Relaxed structures from a DFT study of these cases:
- the reaction Cu* + Cl* + iPrOH(g) → Cu(OiPr)* + HCl(g) at a top Cu atom (originally bonded to 3 Cl) on CuCl(110)
- the reaction Cu(OiPr)* → Cu vacancy + Cu(OiPr)(g) at a top Cu atom (originally bonded to 3 Cl) on CuCl(110)
- the reaction Cu* + Cl* → Cu vacancy + CuCl(g) at a top Cu atom (originally bonded to 3 Cl) on CuCl(110)
- the reaction Cu* + Cl* + iPrOH(g) → Cu vacancy + Cu(OiPr)(g) + HCl(g) at a top Cu atom (originally bonded to 3 Cl) on CuCl(110)
- the etch reaction CuCl(s) + iPrOH(g) → Cu(OiPr)(g) + HCl(g) of bulk CuCl (F-43m)
- a top Cu atom (originally bonded to 3 Cl) carrying 1 OiPr (the surface has 1 Cl fewer) on CuCl(110)

They can include metastable forms and reference structures, such as a clean host or a free molecule. Learned potentials proposed many of the starting structures, and made any amorphous part.

A slab (C3Cl39Cu40H7O), relaxed in r2SCAN+rVV10 with the first 32 atoms held:
90
Lattice="13.0353 0 0 -4.3451 12.2898 0 0 0 27.5" pbc="T T F"
Cl 12.092 0.632 6
Cl 7.573 3.756 6.148
Cl -0.889 9.803 6.06
Cl 0.627 3.82 6.333
Cl 3.107 6.953 6.313
Cl 5.099 0.715 6.448
Cl 9.608 7.147 6.45
Cl 5.309 10.296 6.463
Cu 8.016 5.711 7.099
Cu 1.366 5.764 7.077
Cu 10.294 0.225 7.222
Cu 11.758 2.483 7.181
Cu 5.871 2.699 7.224
Cu 3.611 8.974 7.188
Cu -2.691 9.455 7.328
Cu -1.094 11.67 7.266
Cu 2.145 3.43 7.918
Cu 6.045 8.844 7.964
Cu 6.531 0.424 8.143
Cu -1.965 7.074 8.071
Cl 1.945 0.923 8.221
Cl 4.275 4.064 8.2
Cu 4.342 6.754 8.201
Cu 12.612 0.35 8.257
Cu 8.169 3.28 8.26
Cl 10.572 4.003 8.264
Cu -0.366 9.421 8.283
Cl 8.449 10.142 8.255
Cl 1.986 10.181 8.281
Cl 8.697 0.835 8.622
Cl 6.624 6.789 8.587
Cl 0.17 7.002 8.607
Cu 11.757 2.778 9.717
Cu 5.516 2.895 9.738
Cu 3.249 9.003 9.736
Cu 3.263 0.005 9.833
Cu -3.222 9.305 9.863
Cl 0.946 3.742 9.993
Cl 5.397 9.906 10.142
Cl 9.871 6.987 10.222
Cl 5.44 0.689 10.264
Cl 3.243 6.806 10.269
Cl 11.836 0.636 10.362
Cl 7.577 3.84 10.355
Cl -1.071 10.014 10.373
Cu 1.133 5.907 10.732
Cu 5.097 12.042 10.739
Cu 7.889 6.072 10.84
Cl 4.265 3.845 11.819
Cl 2.235 0.873 11.901
Cl 2.102 9.825 11.885
Cl 8.635 10.055 11.917
Cu 1.82 3.51 12.037
Cl 11.087 3.84 11.959
Cl 6.34 7.062 12.202
Cu 6.296 9.518 12.206
Cl 8.752 1.211 12.309
Cu 10.37 6.036 12.312
Cl -0.168 6.899 12.311
Cu 0.143 0.203 12.355
Cu 4.106 6.029 12.421
Cu -0.256 9.156 12.442
Cu 2.881 11.842 12.43
Cu 8.929 3.844 12.494
Cu 5.381 2.315 12.87
Cu 3.994 0.202 13.086
Cu 1.688 5.816 13.248
Cu 3.869 9.524 13.215
Cu 5.404 11.702 13.237
Cu -0.448 2.586 13.287
Cu -2.803 9.233 13.284
Cu 8.034 5.998 13.416
O 5.839 0.603 13.614
Cl 11.774 0.642 14.037
Cl 7.265 3.949 13.96
Cl 3.228 7.261 14.062
Cl -1.101 10.43 14.068
Cl 1.236 3.777 14.177
Cl 9.757 7.207 14.166
Cl 5.715 9.836 14.422
C 6.175 0.66 15.029
H 2.889 11.068 14.988
H 7.099 1.25 15.096
H 4.912 2.377 15.402
H 1.186 10.933 15.467
C 2.081 11.551 15.551
H 4.137 0.807 15.714
C 5.075 1.368 15.793
H 2.389 11.585 16.597
H 5.334 1.454 16.85

A slab (C3Cl39Cu40H7O), relaxed in r2SCAN+rVV10 with the first 32 atoms held:
90
Lattice="13.0353 0 0 -4.3451 12.2898 0 0 0 27.5" pbc="T T F"
Cl 12.092 0.632 6
Cl 7.573 3.756 6.148
Cl -0.889 9.803 6.06
Cl 0.627 3.82 6.333
Cl 3.107 6.953 6.313
Cl 5.099 0.715 6.448
Cl 9.608 7.147 6.45
Cl 5.309 10.296 6.463
Cu 8.016 5.711 7.099
Cu 1.366 5.764 7.077
Cu 10.294 0.225 7.222
Cu 11.758 2.483 7.181
Cu 5.871 2.699 7.224
Cu 3.611 8.974 7.188
Cu -2.691 9.455 7.328
Cu -1.094 11.67 7.266
Cu 2.145 3.43 7.918
Cu 6.045 8.844 7.964
Cu 6.531 0.424 8.143
Cu -1.965 7.074 8.071
Cl 1.945 0.923 8.221
Cl 4.275 4.064 8.2
Cu 4.342 6.754 8.201
Cu 12.612 0.35 8.257
Cu 8.169 3.28 8.26
Cl 10.572 4.003 8.264
Cu -0.366 9.421 8.283
Cl 8.449 10.142 8.255
Cl 1.986 10.181 8.281
Cl 8.697 0.835 8.622
Cl 6.624 6.789 8.587
Cl 0.17 7.002 8.607
Cu 11.763 2.777 9.718
Cu 3.3 9.034 9.729
Cu 5.508 2.937 9.761
Cu -3.186 9.353 9.858
Cu -1.262 12.172 9.87
Cl 0.953 3.744 10.022
Cl 5.437 9.92 10.122
Cl 5.328 0.699 10.199
Cl 9.866 6.972 10.188
Cl 3.216 6.83 10.257
Cl 11.904 0.637 10.394
Cl 7.584 3.806 10.366
Cl -1.028 9.955 10.401
Cu 1.062 5.924 10.729
Cu 5.336 12.12 10.713
Cu 7.862 6.071 10.774
Cl 4.234 3.809 11.796
Cl 2.327 9.962 11.893
Cl 8.656 9.97 11.938
Cl 2.351 0.83 11.985
Cl 11.03 3.88 11.951
Cu 1.791 3.482 12.089
Cl 6.324 7.005 12.198
Cu 6.31 9.494 12.172
Cu 1.807 12.274 12.229
Cl 8.459 0.854 12.305
Cu 10.492 6.234 12.277
Cl -0.154 7.05 12.285
Cu 3.973 5.959 12.387
Cu 0.269 0.43 12.488
Cu 8.893 3.946 12.471
Cu 0.207 9.644 12.535
Cu 5.535 2.633 13.147
Cu 1.553 5.839 13.231
Cu 9.648 8.512 13.229
Cu 5.422 11.622 13.234
Cu -0.487 2.726 13.301
Cu 8.145 6.252 13.292
Cu 3.985 9.34 13.262
Cu -0.413 11.908 13.497
O 5.389 0.838 13.88
Cl 7.27 3.979 13.948
Cl 11.71 0.73 13.965
Cl -1.427 10.015 14
Cl 3.213 7.206 14.059
Cl 1.227 3.822 14.234
Cl 5.824 9.801 14.431
Cl 9.959 6.764 14.503
H 2.594 11.055 14.648
H 7.055 1.208 15.025
C 6.096 0.689 15.147
C 2.009 11.52 15.449
H 1.069 10.968 15.554
H 5.102 2.419 15.962
C 5.277 1.372 16.221
H 4.31 0.874 16.328
H 2.574 11.419 16.377
H 5.794 1.34 17.182

A slab (C3Cl39Cu40H7O), relaxed in r2SCAN+rVV10 with the first 32 atoms held:
90
Lattice="13.0353 0 0 -4.3451 12.2898 0 0 0 27.5" pbc="T T F"
Cl 12.092 0.632 6
Cl 7.573 3.756 6.148
Cl -0.889 9.803 6.06
Cl 0.627 3.82 6.333
Cl 3.107 6.953 6.313
Cl 5.099 0.715 6.448
Cl 9.608 7.147 6.45
Cl 5.309 10.296 6.463
Cu 8.016 5.711 7.099
Cu 1.366 5.764 7.077
Cu 10.294 0.225 7.222
Cu 11.758 2.483 7.181
Cu 5.871 2.699 7.224
Cu 3.611 8.974 7.188
Cu -2.691 9.455 7.328
Cu -1.094 11.67 7.266
Cu 2.145 3.43 7.918
Cu 6.045 8.844 7.964
Cu 6.531 0.424 8.143
Cu -1.965 7.074 8.071
Cl 1.945 0.923 8.221
Cl 4.275 4.064 8.2
Cu 4.342 6.754 8.201
Cu 12.612 0.35 8.257
Cu 8.169 3.28 8.26
Cl 10.572 4.003 8.264
Cu -0.366 9.421 8.283
Cl 8.449 10.142 8.255
Cl 1.986 10.181 8.281
Cl 8.697 0.835 8.622
Cl 6.624 6.789 8.587
Cl 0.17 7.002 8.607
Cu 11.775 2.796 9.719
Cu 5.573 2.898 9.71
Cu 3.293 8.984 9.7
Cu -1.193 12.19 9.849
Cu -3.174 9.377 9.854
Cl 0.947 3.768 10.021
Cl 5.414 9.925 10.112
Cl 5.351 0.686 10.225
Cl 9.886 7 10.2
Cl 3.254 6.807 10.295
Cl 11.838 0.649 10.373
Cl 7.619 3.796 10.398
Cl -1.021 9.963 10.407
Cu 1.085 5.955 10.73
Cu 5.273 12.111 10.733
Cu 7.905 6.038 10.783
Cl 4.218 3.7 11.741
Cl 2.184 0.852 11.897
Cl 11.05 3.904 11.946
Cl 2.328 9.932 11.909
Cl 8.645 10.052 11.925
Cu 1.701 3.43 12.104
Cl 6.383 7.079 12.164
Cu 6.299 9.562 12.165
Cl 8.391 0.833 12.304
Cu 10.569 6.342 12.303
Cl -0.118 7.054 12.311
Cu 1.751 12.104 12.426
Cu 0.113 0.349 12.452
Cu 4.059 5.797 12.465
Cu 0.226 9.795 12.593
Cu 9.031 4.158 12.669
Cu 5.924 3.915 13.023
Cu 1.582 5.798 13.23
Cu 9.723 8.65 13.234
Cu -0.543 2.69 13.318
Cu 8.225 6.505 13.27
Cu 3.992 9.336 13.275
Cu 5.358 11.642 13.267
Cu -0.642 12.045 13.369
O 7.547 4.429 13.827
Cl 11.653 0.729 14.027
Cl 5.268 1.159 14.002
Cl 3.273 7.152 14.025
Cl -1.442 10.057 14.015
Cl 1.188 3.795 14.242
Cl 5.824 9.814 14.435
Cl 10.013 6.896 14.542
H 9.287 2.668 14.889
H 7.653 1.996 15.064
C 7.752 4.144 15.246
C 8.339 2.762 15.43
H 5.701 3.597 15.622
H 8.471 4.891 15.602
H 6.034 5.337 15.777
C 6.433 4.338 15.962
H 8.539 2.575 16.487
H 6.561 4.212 17.039

A slab (C3Cl39Cu40H7O), relaxed in r2SCAN+rVV10 with the first 32 atoms held:
90
Lattice="13.0353 0 0 -4.3451 12.2898 0 0 0 27.5" pbc="T T F"
Cl 12.092 0.632 6
Cl 7.573 3.756 6.148
Cl -0.889 9.803 6.06
Cl 0.627 3.82 6.333
Cl 3.107 6.953 6.313
Cl 5.099 0.715 6.448
Cl 9.608 7.147 6.45
Cl 5.309 10.296 6.463
Cu 8.016 5.711 7.099
Cu 1.366 5.764 7.077
Cu 10.294 0.225 7.222
Cu 11.758 2.483 7.181
Cu 5.871 2.699 7.224
Cu 3.611 8.974 7.188
Cu -2.691 9.455 7.328
Cu -1.094 11.67 7.266
Cu 2.145 3.43 7.918
Cu 6.045 8.844 7.964
Cu 6.531 0.424 8.143
Cu -1.965 7.074 8.071
Cl 1.945 0.923 8.221
Cl 4.275 4.064 8.2
Cu 4.342 6.754 8.201
Cu 12.612 0.35 8.257
Cu 8.169 3.28 8.26
Cl 10.572 4.003 8.264
Cu -0.366 9.421 8.283
Cl 8.449 10.142 8.255
Cl 1.986 10.181 8.281
Cl 8.697 0.835 8.622
Cl 6.624 6.789 8.587
Cl 0.17 7.002 8.607
Cu 11.811 2.815 9.718
Cu 5.593 2.951 9.719
Cu 3.318 9.029 9.707
Cu -3.188 9.327 9.848
Cu -1.194 12.208 9.857
Cl 0.976 3.773 10.034
Cl 5.442 9.903 10.136
Cl 5.347 0.717 10.222
Cl 9.869 6.974 10.195
Cl 3.229 6.835 10.266
Cl 11.852 0.654 10.371
Cl 7.649 3.776 10.41
Cl -1.042 9.979 10.394
Cu 1.062 5.955 10.738
Cu 5.307 12.106 10.714
Cu 7.893 6.029 10.807
Cl 4.368 3.759 11.803
Cl 2.183 0.9 11.885
Cl 11.088 3.886 11.929
Cl 2.317 9.923 11.914
Cl 8.635 10.015 11.919
Cu 2.007 3.609 12.068
Cl 6.342 6.969 12.212
Cu 6.291 9.441 12.188
Cl 8.412 0.78 12.309
Cu 10.518 6.306 12.309
Cl -0.176 7.085 12.282
Cu 1.755 12.122 12.34
Cu 0.136 0.266 12.434
Cu 3.851 5.834 12.393
Cu 0.2 9.807 12.558
Cu 9.064 4.067 12.656
Cu 6.061 3.228 13.233
Cu 9.695 8.626 13.239
Cu -0.596 2.597 13.322
Cu 1.458 5.826 13.257
Cu 8.187 6.365 13.302
Cu 3.969 9.296 13.288
Cu 5.377 11.566 13.253
Cu -0.654 12.091 13.272
O 7.599 4.244 13.842
Cl 11.672 0.626 14.021
Cl 5.319 1.153 14.006
Cl 3.188 7.149 14.044
Cl -1.436 10.108 14.003
Cl 1.124 3.768 14.147
Cl 5.813 9.739 14.444
Cl 9.976 6.889 14.541
H 9.372 2.49 14.884
H 7.741 1.877 15.21
C 7.902 4.029 15.254
C 8.469 2.645 15.482
H 8.662 4.772 15.525
H 5.87 3.559 15.804
H 6.249 5.293 15.825
C 6.641 4.299 16.048
H 8.734 2.512 16.534
H 6.84 4.236 17.119

A molecule (C3CuH7O), relaxed in r2SCAN+rVV10:
12
C3CuH7O
Cu -0.175 0.715 2.799
O -0.016 1.145 1.108
C 0.382 0.154 0.182
C -0.426 -1.128 0.321
C 0.207 0.77 -1.201
H 1.448 -0.088 0.322
H -0.139 -1.868 -0.43
H -1.491 -0.909 0.21
H -0.269 -1.568 1.311
H -0.847 0.997 -1.374
H 0.552 0.082 -1.975
H 0.775 1.696 -1.274
